tetragonal HgGaAlGeAs4 (P-42_1m), (103) facet by DFT-r2SCAN → surface energy σ 0.65 J/m2
GaAl3N4 (Pmn21), (210) surface by DFT-r2SCAN → surface energy σ 2.27 J/m2
monoclinic Ca2Mg(CO3)3 (Cc), (100) facet by DFT-r2SCAN → surface energy σ 0.81 J/m2
orthorhombic NOF3 (Pnma), (211) facet by r2SCAN+rVV10 (remark: perhaps lowered by a distortion) → surface energy σ 0.06 J/m2